DFT results

DFT-r2SCAN run on Ge at the coincidence interface of Cu(111) with N-terminated TiN(111), most stable site, one solute atom per 0.66 nm², matched at 4:3 surface cells, rotated by 30°, TiN strained by -2.4% and -2.4% (remark: an idealized interface, with no sites tried inside the TiN) finished: shortest Ge-Cu distance from the solute = 2.44 Å, net Bader charge of the Ge solute = -0.02 e, Voronoi polyhedral volume of the Ge solute atom = 11.6 Å^3